{"formula": "monoclinic Bi3SbSeTe5", "sg": "Cm", "xc": "GGA-PBE", "ΔHf [eV/atom]": -0.2}
{"formula": "Sr4Al3GaGe4", "sg": "P-6m2", "xc": "PBEsol+D3(BJ)", "remark": "doubtful: it includes the strain energy of another functional's geometry", "ΔHf [eV/atom]": -0.5}
{"formula": "tetragonal Sc2Ni2In", "sg": "P4/mbm", "case": "neutral Sc-on-In antisite, simulation box of 30 atoms", "xc": "GGA-PBE", "remark": "doubtful: the average over energy may be far from the value at the Fermi level itself, and can even change the other way", "electronic DOS in a window of about ±0.4 eV centered on the Fermi energy [states/eV per atom]": 0.736}
{"formula": "TaZrTe3S", "sg": "Pm", "xc": "r2SCAN+rVV10", "electronic DOS in a window of about ±0.4 eV centered on the Fermi energy [states/eV per atom]": 0.469}
{"formula": "monoclinic Pt2NiTe3", "sg": "C2/m", "xc": "GGA-PBEsol", "remark": "doubtful", "ΔHf [eV/atom]": -0.2}
{"formula": "tetragonal RuCuAl4 (100) surface", "sg": "I422", "case": "d_slab = 5.9 Å", "xc": "GGA-PBE", "electron work function [eV]": 4.3}
{"formula": "GeBiSbS4", "sg": "R3m", "case": "neutral Sb-on-Ge antisite, 28-atom cell, from the pure elements", "xc": "MACE-MPA-0 (machine-learned potential)", "remark": "doubtful: it includes the strain energy of another functional's geometry", "ΔEf [eV]": 0.1}
{"formula": "cubic MgCo2O4", "sg": "Fd-3m", "case": "neutral Co vacancy, simulation box of 28 atoms", "xc": "r²SCAN", "remark": "doubtful", "computed highest occupied to lowest unoccupied eigenvalue gap [eV]": 0.162}
{"formula": "fcc Ir (110) surface", "sg": "Fm-3m", "case": "d_slab = 4.1 Å", "xc": "GGA-PBE", "γ_surf [J m-2]": 2.9}
{"formula": "tetragonal TaNbC2", "sg": "P4/mmm", "xc": "PET-MAD-S 1.6 (machine-learned potential)", "incompressibility [GPa]": 237}
{"formula": "rhombohedral NiMn (10-10) surface", "sg": "R-3m", "case": "d_slab = 7.7 Å", "xc": "r²SCAN", "remark": "doubtful", "γ_surf [J m-2]": 3.1}
{"formula": "Ru", "case": "thin film exposing the (0001) face, ~9 Å thick", "xc": "GGA-PBEsol", "electron work function [eV]": 5.3}